{"compound": "reaction Hf(N(CH3)2)3(NH3)* → Hf(HN(CH3)2)(N(CH3)2)2(NH2)* on Hf/N-terminated HfN(100)", "method": "harmonic transition-state theory on RPBE//rev-vdW-DF2", "log10 of the forward rate constant in s⁻¹ (200 °C)": 9.0, "log10 of the forward rate constant in s⁻¹ (300 °C)": 9.8, "log10 of the forward rate constant in s⁻¹ (400 °C)": 10.4, "log10 of the backward rate constant in s⁻¹ (300 °C)": 2.4}
{"compound": "Mo((CH3)3CN)2Cl2 adsorbed on Mo(110) precovered with 6.8 Cl per nm²", "system": "1.75 nm² cell", "method": "rev-vdW-DF2", "remark": "a ligand has nearly left the adsorbed molecule", "net Bader charge on the adsorbate [e]": -0.92, "work function change on adsorption [eV]": -0.48, "highest harmonic wavenumber of the adsorbate [cm-1]": 3062}